Calculations on MoNb2ZrN4 [P3m1, #156] with MS1 yield a density of electronic states g(E) within roughly 0.4 eV on either side of the Fermi level of 0.345 states/eV per atom.

With DFT (PBEsol), we obtain for CuIr3Sr2Ge4 [C222, #21] a density of electronic states g(E) within roughly 0.4 eV on either side of the Fermi level of 0.573 states/eV per atom.